Computed values

| crystal | case | theory | remark | binding energy (positive if bound) relative to 2 separate atoms of interstitial F 5.2 Å into the amorphous Al2O3 (Fermi level at the VBM of GaN) [eV] |
|---|---|---|---|---|
| O vacancy decorated with 2 F atoms in the interfacial region of Al2O3 on GaN(0001) | 1.1 Å inside the a-Al2O3 layer, measured from interface 2 with the N-face (000-1) of GaN | DFT-r2SCAN | one site in one model; a nearby site is lower; a lower state of another sort isn't counted; a lower structure may be missing; not checked against measurements | 3.60 |